[r²SCAN+rVV10 on r²SCAN geometries] initially bare Cu(110), then modified (added Cl: 8.4 per nm²), recoil ejection of Cl from the surface, kick along the outward normal to the Cl atom, which has 2 Cl-Cu bonds to the surface and is outermost, 0.72 nm² cell at 0 K (remark: the same calculation in r2SCAN missed its lab check on differences between elements' cohesive energies): frozen-atom removal energy (to take neutral Cl far away with every atom frozen) = 3.70 eV